RPBE//rev-vdW-DF2 gives N2H4* on CH2CHCH2-precovered Ru(0001), 2.9 CH2CHCH2 nm⁻² (supercell area of 1.02 nm²) (remark: the same calculation in rev-vdW-DF2 missed its lab check on clean surfaces) a chemisorption or physisorption energy (negative if bound) of 0.00 eV and a shift in adsorption energy vs. the clean surface (positive if weaker) of 0.79 eV.